crystal & symmetry & case & functional & remark & result \\
\hline
kesterite-type copper zinc germanium sulfide & - & temperature: 600, bands: hse06, carriers: electrons, doping: 19 & r2SCAN's bands fitted to HSE06's (with spin-orbit coupling) & - & E$_g$ used (HSE06+SOC) 2.00 eV \\
C38-type manganese aluminum germanide & - & - & r2SCAN, from the optical spectrum & - & Drude plasma energy ħω_p 3.63 eV \\
BaY2O4 & Pnma & - & r2SCANh & - & ion-clamped dielectric constant 3.85; lowest zone-centre optical mode frequency 57 cm^-1; highest optical phonon frequency for q → 0 including the nonanalytic term 592 cm^-1 \\
orthorhombic B$_4$Mo$_3$Ti$_3$ & Amm2 & - & r2SCAN & - & mass density 6.98 g/cm3; energy above the lowest-energy combination of other phases 17 meV atom⁻¹; E$_{coh}$ per atom 6.28 eV atom⁻¹; DOS(E$_F$) 0.35 per eV per atom \\
cubic Co$_7$N$_2$Zn & Fm$\bar{3}$m & (100) face & r2SCAN & - & specific surface energy 1.8 J/m^2 \\
α-manganese molybdate & - & carriers: electrons & HSE06 with spin-orbit coupling where it matters, at 300 K & without spin-orbit coupling & m*$_{DOS}$,e (HSE06) 5.68 mₑ \\
cubic YSGG (Y$_3$Sc$_2$Ga$_3$O$_{12}$) & Ia$\bar{3}$d & - & DD-r2SCANH with spin-orbit coupling & - & difference between the lowest direct and fundamental band gaps (E$_{dir}$ − E$_g$) in DD-r2SCANH 0.00 eV \\
hexagonal B$_4$DyHf & P6/mmm & - & anisotropic Eliashberg theory in r2SCAN & - & T$_c$ (anisotropic Eliashberg, r2SCAN) 0.0 K \\
P2-sodium cobalt oxide & - & (10$\bar{1}$1) face, without spin polarization & r2SCAN+U & may be polar & specific surface energy 1.7 J/m^2 \\
monoclinic Hf$_4$LiTe$_8$ & C2/m & - & r2SCAN & - & K$_0$ 26 GPa \\
orthorhombic In$_3$Mg$_5$ & Fmmm & (001) face & r2SCAN+rVV10 & - & specific surface energy 0.8 J/m^2 \\
CrSi2-type tantalum digermanide & - & - & Ziman's formula (on r2SCAN's electron-phonon coupling, with PBEsol's spin-orbit correction) & - & relative increase in electron-phonon resistivity with temperature at 300 K in r²SCAN (spin-orbit correction included, if any) 0.361 % per K \\
trigonal C$_3$HfNb$_2$ & P$\bar{3}$m1 & - & Ziman's formula (on r2SCAN's electron-phonon coupling, with PBEsol's spin-orbit correction) & - & relative increase in electron-phonon resistivity with temperature at 300 K in r²SCAN (spin-orbit correction included, if any) 0.422 % per K \\
KBaBAs2O8 & Cc & - & r2SCAN & - & mass density 3.82 g/cm3; energy above the lowest-energy combination of other phases -14 meV atom⁻¹; E$_{coh}$ per atom 5.02 eV atom⁻¹ \\
orthorhombic sodium yttrium orthosilicate (NaYSiO$_4$) & Pnma & - & r2SCAN & - & r2SCAN-BTE phonon thermal conductivity at 300 K, maximised over all directions 6.41 W/(m·K) \\
hexagonal Gd$_6$NiTe$_2$ & P$\bar{6}$2m & - & Boltzmann equation in r2SCAN & without scattering by electrons or spins; metallic, and in good metals electrons carry most of the heat; the lattice part leaves out scattering by electrons, so may be too high & ratio of κ$_L$ in the most conductive direction to that in the least conductive at 300 K (Boltzmann transport, r²SCAN) 1.43; lattice thermal conductivity along the least conductive direction at 300 K (BTE, r2SCAN) 2.03 W/(m·K); mean phonon thermal conductivity at 300 K calculated with the r2SCAN functional 2.31 W/(m·K) \\